Simulation summary

According to r²SCAN, cubic AcIn₃ in Pm3̄m has a volume of 29.5 Å³/atom.
At the GGA-PBE level, tetragonal Ac₂CaSb₄ in P4̄m2 shows a volume of 35.9 Å³/atom.